First-principles data

Compound	Symmetry	System	Functional	Remark	Calculated energy gap [eV]
orthorhombic VTiW2O8	Immm	under biaxial strain of -1.2% in the (001) plane	GGA-PBE	not the ground state	0.00
Cu4S2TeSe	P-6m2	-	r²SCAN	-	0.00